DFT results

- orthorhombic Al5GaRh6 (#65): r2SCAN V_zz(Ga) 0.04 ×10²¹ V/m², EFG asymmetry parameter η at the Ga site 0.31, Ga quadrupolar coupling magnitude 0.177 MHz, maximum gallium nuclear quadrupole resonance (NQR) frequency 0.090 MHz
- orthorhombic Ag5Pt5Ca2 (#47): r2SCAN V/N 19.2 A^3/atom